PET-OMAD-S+D3(BJ) (machine-learned potential) predicts that a two-dimensional structure of ordered Cd$_{0.5}$Zn$_{0.5}$ClBr (No. 8) (1-layer) has a cleavage energy of 0.30 J/m².
GGA-PBEsol gives a neutral Lu vacancy in LuNiP (F-43m) (24-atom cell) (remark: doubtful: the moment doesn't fit the electron count, so bands are partly filled on this k-mesh) a net spin moment of the cell of 1.591 μB and a largest spin moment on one atom of 0.314 μB.
r²SCAN gives AlIn3P2AsSb (Cm) a hole mass (harmonic mean over directions) of 0.157 m_e.
B3LYP gives an indium atom occupying a tin lattice site (6-fold site) in tritin tetranitride (No. 141) (1 of 12 replaced) (remark: doubtful: a missing or small moment may come from starting with too little spin, or none) a net spin moment of the cell of 0.002 μB and a largest spin moment on one atom of 0.001 μB.
optB88-vdW predicts that Cd3F2Br3Cl (Fmm2) has an energy of mixing from Cd3F2Br4 and Cd3F2Cl4 in the I4/mmm structure of -0.362 meV/atom.
SCAN gives perovskite KNiF3 (Pm-3m) a theoretical widest gap near the Fermi level of 3.453 eV and a theoretical gap between filled and empty levels of 3.453 eV. Measurements on KNiF3 (Pm-3m) find a band gap of 6.2 eV (cubic perovskite, approximate value).
GGA-PBEsol gives the (10-10) surface of ScNbInC (P63mc) (8.4 Å film) a work function of 2.91 eV.
r²SCAN gives the (100) surface plane of Li$_3$In (No. 139) (d$_{slab}$ = 4.2 Å) a density of states within about 0.2 eV of the Fermi level of 0.443 states/eV per atom.
GGA-PBEsol gives the (110) surface plane of thortveitite-type lutetium disilicate (d$_{slab}$ = 10.6 Å) an electron affinity of 2.57 eV.
r²SCAN gives the (100) surface of Cd2SeTe (Pmn21) (8.9 Å film) an electron affinity of 3.88 eV.
GGA-PBEsol gives Al2GaF9 (P-3m1) a density of 3.312 g/cm³, a mean distance to the nearest neighbour of 1.813 Å, a lattice constant a of 5.180 Å, a lattice constant c of 6.357 Å, a mean distance from Al to its 6 nearest neighbours of 1.808 Å and a mean distance from Ga to its 6 nearest neighbours of 1.883 Å.
PET-OMat-S (machine-learned potential) predicts that ScGaN2 (P3m1) has a volume of 13.2 Å³ per atom.
SevenNet-0+D3(BJ) (machine-learned potential) predicts that a neutral aluminum monovacancy (site 3 of 5) in ordered Ga$_{0.375}$Al$_{0.625}$P$_{0.5}$Sb$_{0.5}$ (No. 160) (48-atom supercell, elemental reference states) has a formation energy of 1.86 eV.
GGA-PBEsol gives a two-dimensional structure of diarsenic tritelluride a theoretical widest gap near the Fermi level of 0.620 eV and a theoretical gap between filled and empty levels of 0.620 eV.
GGA-PBEsol predicts that the (110) surface plane of wolfram (No. 229) (d$_{slab}$ = 6.7 Å) has a mean distance to the nearest neighbour of 2.679 Å, a distance between the film's outermost nuclei of 4.332 Å and a shortest distance between two atoms of 2.679 Å.
r²SCAN predicts that a neutral yttrium monovacancy in YIn$_2$N$_3$ (No. 164) (24-atom supercell, elemental reference states) (remark: doubtful: it includes the strain energy of another functional's geometry) has a formation energy of 8.63 eV.
GGA-PBE gives the (100) surface plane of rutile (titanium(IV) oxide) (d$_{slab}$ = 9.2 Å) (remark: doubtful: it includes the strain energy of another functional's geometry) a surface energy of 0.62 J/m². When TiO2 (rutile, P42/mnm) is measured, the mean surface energy is 2.2 J/m² (surface enthalpy).
GGA-PBE predicts that a neutral oxygen monovacancy in B1 strontium monoxide (32-atom supercell) has a mean outward shift of the defect site's first shell of neighbours of 0.065 Å and a largest shift of a host atom of 0.065 Å.
HSE06@PBE predicts that rocksalt magnesium selenide (No. 225) has a theoretical band gap of 2.65 eV. In experiments on MgSe (zinc blende, F-43m), the band gap is 4.05 eV (300 K).
r²SCAN gives Ga$_4$Al$_2$P$_3$N$_3$ (No. 21) a mean electronic relative permittivity of 7.819 and a long-wavelength refractive index (mean over directions) of 2.796.
MACE-MPA-0 (machine-learned potential) gives D03 Fe$_3$Co a formation energy of -0.02 eV per atom.
r²SCAN gives ordered Ge$_{0.75}$Si$_{0.25}$O$_2$ (No. 10) a shear modulus (Hill average) of 164.0 GPa, a Young's modulus (Hill average) of 408.0 GPa, a Poisson's ratio (Hill average) of 0.244, a longitudinal speed of sound in a polycrystal of 9.136 km/s, a transverse speed of sound in a polycrystal of 5.316 km/s and an elastic Debye temperature of 846.7 K.
GGA-PBE gives the (010) surface plane of PdTeSe (No. 12) (d$_{slab}$ = 5.9 Å) (remark: doubtful) a density of states within about 0.2 eV of the Fermi level of 0.354 states/eV per atom.
GGA-PBEsol predicts that a zinc atom occupying a boron lattice site in KBe$_2$BO$_3$F$_2$ (No. 155) (1 of 4 replaced) has a net spin moment of the cell of 1 μB and a largest spin moment on one atom of 0.256 μB.
GGA-PBEsol predicts that the (110) surface plane of MoCrAl (No. 107) (d$_{slab}$ = 10.8 Å) (remark: doubtful) has a surface energy of 2.41 J/m².
RPBE predicts that Al$_3$In$_3$SbAs$_4$P (No. 8) has a mean electron effective mass of 0.05 electron masses.
optB88-vdW gives TaPtAs$_2$Br$_2$ (No. 6) (remark: doubtful: it includes the strain energy of another functional's geometry) a formation energy of -0.41 eV per atom.
GGA-PBE predicts that the (010) surface plane of In$_2$AlN$_3$ (No. 44) (d$_{slab}$ = 15.2 Å) (remark: doubtful: it includes the strain energy of another functional's geometry) has a surface energy of 1.50 J/m².
r²SCAN predicts that the (110) surface plane of Re$_2$AlB$_2$ (No. 65) (d$_{slab}$ = 8.8 Å) has a mean distance to the nearest neighbour of 2.091 Å, a distance between the film's outermost nuclei of 7.620 Å and a shortest distance between two atoms of 1.800 Å.
WC predicts that the (001) surface of In2WO6 (P42/mnm) (14.5 Å film) has an electron affinity of 3.53 eV.
GGA-PBEsol predicts that the (010) surface plane of silicon(IV) oxide (No. 33) (d$_{slab}$ = 7.1 Å) has a theoretical band gap of 3.58 eV. In experiments on bulk SiO2 (amorphous), the band gap is 8.9 eV (approximate).
GGA-PBE gives scheelite-type barium tungsten oxide a theoretical smallest direct gap of 4.691 eV.